C24H32N2NiO10 (P-1, no. 2) by r2SCAN+rVV10 → electron density of states mass 4.9 m_e, effective density of conduction states at 300 K 2.7e+20 per cm³, distance to the next conduction band of its spin 0.13 eV, distance to the conduction bottom of the other spin 0.02 eV, hole mass 10 m_e, hole density of states mass 6.6 m_e
Rb3FeF6 (Fm-3m, no. 225) by r2SCAN+U → electron density of states mass 46 m_e, effective density of conduction states at 300 K 7.7e+21 per cm³, distance to the next conduction band of its spin 0.00 eV, hole density of states mass 42 m_e, effective density of valence states at 300 K 6.8e+21 per cm³, distance to the next valence band of its spin 0.00 eV
FrRb3S2 (P-4m2, no. 115) by r2SCAN+rVV10 → electron density of states mass 0.34 m_e, effective density of conduction states at 300 K 4.9e+18 per cm³, distance to the next conduction band 0.94 eV, hole mass 2.4 m_e, hole density of states mass 2.3 m_e, effective density of valence states at 300 K 8.7e+19 per cm³
CsRe3S4Br2 (P21/c) by r2SCAN+rVV10 → electron density of states mass 3.1 m_e, effective density of conduction states at 300 K 1.4e+20 per cm³, distance to the next conduction band 0.00 eV, hole mass 5.7 m_e, hole density of states mass 12 m_e, effective density of valence states at 300 K 1.1e+21 per cm³
K2TiO2S (C2/c, no. 15) by r²SCAN → electron density of states mass 3.3 m_e, effective density of conduction states at 300 K 1.5e+20 per cm³, distance to the next conduction band 0.11 eV, hole mass 1.7 m_e, hole density of states mass 4.0 m_e, effective density of valence states at 300 K 2e+20 per cm³
CsPuO4 (P21/c, no. 14) by r²SCAN → electron density of states mass 4.0 m_e, effective density of conduction states at 300 K 2e+20 per cm³, distance to the next conduction band of its spin 0.02 eV, distance to the conduction bottom of the other spin 0.02 eV, hole mass 6.9 m_e, hole density of states mass 7.5 m_e
C34H42Cl2N2 (P-1, no. 2) by r2SCAN+rVV10 → electron density of states mass 8.0 m_e, effective density of conduction states at 300 K 5.7e+20 per cm³, distance to the next conduction band 0.06 eV, hole density of states mass 19 m_e, effective density of valence states at 300 K 2.1e+21 per cm³, distance to the next valence band 0.15 eV
ZnO (P3m1) by r²SCAN → electron density of states mass 0.19 m_e, effective density of conduction states at 300 K 2.1e+18 per cm³, distance to the next conduction band 1.25 eV, hole mass 2.1 m_e, hole density of states mass 3.1 m_e, effective density of valence states at 300 K 1.3e+20 per cm³; vs experiment: ZnO (wurtzite, P63mc): hole mass 0.59 m_e
orthorhombic lutetium tungstate by r²SCAN → electron density of states mass 3.3 m_e, effective density of conduction states at 300 K 1.5e+20 per cm³, distance to the next conduction band 0.00 eV, hole density of states mass 21 m_e, effective density of valence states at 300 K 2.4e+21 per cm³, distance to the next valence band 0.00 eV
AmCm3(PO4)4 (Cm, no. 8) by r²SCAN → electron density of states mass 16 m_e, effective density of conduction states at 300 K 1.7e+21 per cm³, distance to the next conduction band of its spin 2.51 eV, distance to the conduction bottom of the other spin 0.01 eV, hole density of states mass 17 m_e, effective density of valence states at 300 K 1.7e+21 per cm³
Ba4MgGe2N6 (Fddd, no. 70) by r²SCAN → electron density of states mass 0.58 m_e, effective density of conduction states at 300 K 1.1e+19 per cm³, distance to the next conduction band 0.38 eV, hole mass 2.9 m_e, hole density of states mass 6.0 m_e, effective density of valence states at 300 K 3.7e+20 per cm³
BeMnSi2O6 (C2/c, no. 15) by r2SCAN+U → electron density of states mass 0.52 m_e, effective density of conduction states at 300 K 9.4e+18 per cm³, distance to the next conduction band of its spin 0.79 eV, hole mass 26 m_e, hole density of states mass 14 m_e, effective density of valence states at 300 K 1.4e+21 per cm³
Rb2MgCdBi2 (P-4m2, no. 115) by r2SCAN+rVV10 → electron density of states mass 0.074 m_e, effective density of conduction states at 300 K 5e+17 per cm³, distance to the next conduction band 0.55 eV, hole mass 0.41 m_e, hole density of states mass 1.7 m_e, effective density of valence states at 300 K 5.4e+19 per cm³
FrMgNiF6 (Imma, no. 74) by r2SCAN+U → electron density of states mass 6.7 m_e, effective density of conduction states at 300 K 4.3e+20 per cm³, distance to the next conduction band of its spin 0.11 eV, hole mass 11 m_e, hole density of states mass 8.3 m_e, effective density of valence states at 300 K 6e+20 per cm³
FrGeCl3 (R3m) by r2SCAN+rVV10 → electron density of states mass 1.1 m_e, effective density of conduction states at 300 K 3.1e+19 per cm³, distance to the next conduction band 0.00 eV, hole mass 0.28 m_e, hole density of states mass 0.27 m_e, effective density of valence states at 300 K 3.5e+18 per cm³
Hf2Pd2InSb (I-42d, no. 122) by r²SCAN → electron density of states mass 1.1 m_e, effective density of conduction states at 300 K 2.8e+19 per cm³, distance to the next conduction band 0.00 eV, hole mass 0.70 m_e, hole density of states mass 2.1 m_e, effective density of valence states at 300 K 7.9e+19 per cm³
TlLa(SeO3)2 (C2/c) by r²SCAN → electron density of states mass 2.3 m_e, effective density of conduction states at 300 K 8.5e+19 per cm³, distance to the next conduction band 0.24 eV, hole mass 3.8 m_e, hole density of states mass 9.4 m_e, effective density of valence states at 300 K 7.2e+20 per cm³
FeWO4Cl (P4/nmm, no. 129) by r2SCAN+U+rVV10 → electron density of states mass 14 m_e, effective density of conduction states at 300 K 1.3e+21 per cm³, distance to the next conduction band of its spin 0.00 eV, hole mass 5.4 m_e, hole density of states mass 8.0 m_e, effective density of valence states at 300 K 5.6e+20 per cm³
La3IO8 (Cmcm, no. 63) by r²SCAN → electron density of states mass 1.0 m_e, effective density of conduction states at 300 K 2.7e+19 per cm³, distance to the next conduction band 0.29 eV, hole mass 2.6 m_e, hole density of states mass 3.0 m_e, effective density of valence states at 300 K 1.3e+20 per cm³
FeI3Br4 (Imm2, no. 44) by r2SCAN+U+rVV10 → electron density of states mass 7.1 m_e, effective density of conduction states at 300 K 4.7e+20 per cm³, distance to the next conduction band of its spin 0.09 eV, hole mass 2.8 m_e, hole density of states mass 2.6 m_e, effective density of valence states at 300 K 1e+20 per cm³
wurtzite AlAs (P63mc) by r²SCAN → electron density of states mass 2.1 m_e, effective density of conduction states at 300 K 7.9e+19 per cm³, distance to the next conduction band 0.17 eV, hole mass 0.82 m_e, hole density of states mass 1.3 m_e, effective density of valence states at 300 K 3.8e+19 per cm³
Fr3OsO4 (I4/mmm, no. 139) by r²SCAN → electron density of states mass 5.0 m_e, effective density of conduction states at 300 K 2.8e+20 per cm³, distance to the next conduction band of its spin 0.04 eV, distance to the conduction bottom of the other spin 0.20 eV, hole mass 9.0 m_e, hole density of states mass 4.2 m_e
SrGeN2 (I-42d, no. 122) by r²SCAN → electron density of states mass 0.31 m_e, effective density of conduction states at 300 K 4.2e+18 per cm³, distance to the next conduction band 0.79 eV, hole mass 1.4 m_e, hole density of states mass 2.1 m_e, effective density of valence states at 300 K 7.7e+19 per cm³
KEu(SO4)2 (P-1, no. 2) by r²SCAN → electron density of states mass 7.6 m_e, effective density of conduction states at 300 K 5.2e+20 per cm³, distance to the next conduction band of its spin 0.01 eV, distance to the conduction bottom of the other spin 4.01 eV, hole mass 15 m_e, hole density of states mass 11 m_e